DFT results

compound	space group	functional	total magnetic moment per atom [μB per atom]
Eu2Ni2Al3	C2/m	r²SCAN	2.06